* SrPbZrTiO6 in Pmm2, #25, uniaxially strained by +1.5% along [001]: PET-MAD-S 1.6 (machine-learned potential) volume 13.6 Å³/atom
* InCu3O2 in R-3m, +3.6% biaxial strain in the (0001) plane: CHGNet 0.3.0 (machine-learned potential) energy relative to the unstrained cell 6.998 meV/atom, mean in-plane stress, positive in tension 2.150 GPa
* In2SSe2 in P-3m1, #164, (0001)-plane biaxial strain: +2%, cell clamped out of plane: r²SCAN+D3(BJ) energy relative to the unstrained cell 8.169 meV/atom, mean in-plane stress, positive in tension 2.573 GPa
* Hf4TiO10 in C2/m, on the lattice of Hf4ZrO10: GGA-PBEsol (remark: doubtful) mean electron mass 2.40 m_e
* TaWMo2C4 in P-6m2, #187: GGA-PBEsol volume 12.1 Å³/atom
* zinc-blende AlP in F-43m: GGA-PBE computed smallest direct gap 3.092 eV; vs measured: smallest direct gap 3.6 eV (298 K)
* Pb3SnTi2O9 in P4/mmm, #123: MACE-MPA-0 (machine-learned potential) volume 13.0 Å³/atom
* MoPt5 in Cm, #8, biaxially strained by +2% in the (001) plane: LDA lattice constant a 10.46 Å, lattice constant b 2.807 Å, lattice constant c 6.345 Å, density 19.84 g/cm³, mean distance to the nearest neighbour 2.676 Å, shortest distance from Mo to its first shell of neighbours 2.642 Å
* FeCoB2 in Pmn2_1, #31, biaxially strained by -1.5% in the (010) plane: GGA-PBEsol lattice constant a 2.941 Å, lattice constant b 5.314 Å, lattice constant c 3.865 Å, density 7.500 g/cm³, mean distance to the nearest neighbour 1.934 Å, shortest distance from Co to its first shell of neighbours 2.059 Å
* Cd3Mg2S4Se in R3m, #160: r²SCAN hole mass (harmonic mean over directions) 0.485 m_e
* Nb4AsP3 in C2, #5, biaxially strained by -2% in the (001) plane: LDA volume 15.2 Å³/atom
* Pb2SSe, two-dimensional crystal: vdW-DF-cx (remark: doubtful) mean electron mass 0.14 m_e